Calculated properties

bixbyite In2O3 (Ia-3), Al on In's site next to Mo on In's site, charge +1, spin 1, on the In site with 6 O at a mean 2.18 Å and the In site with 6 O at a mean 2.19 Å, about C1 symmetry, nucleus: Mo with 6 O at 2.01 to 2.17 Å, part of the defect and with the most spin / DD-PBE0 on HSE06 geometries (remark: not checked against measurements) / quadrupole coupling eQVzz/h of ⁹⁵Mo: 7.67 MHz